LDA predicts that hexagonal MoReTe4 (P-6m2, No. 187) has an average DOS within approximately ±0.2 eV of the Fermi level of 0.672 states/eV per atom and a maximum atom-resolved spin moment of 0.062 Bohr magnetons.

PBEsol predicts that tetragonal PdCoNi (I4mm, No. 107) has a density ρ of 10.31 g/cm3, an average nearest-neighbor distance ⟨dNN⟩ of 2.440 Å, an a-axis length of 2.959 Å, a c lattice constant of 8.242 Å and an average Pd-site bond length (14 nearest neighbors) of 2.690 Å.

LDA gives A15 Mo3Si (Pm-3n) an average DOS within approximately ±0.2 eV of the Fermi level of 0.485 states/eV per atom.

PBE+D3(BJ) gives monoclinic NbW3S3Se5 (Pm, No. 6) (+1.2% equibiaxial strain in (001)) a longest Nb bond length in the first coordination shell of 2.593 Å and a lattice strain Δd/d0 of the (001) planes of -0.399 %.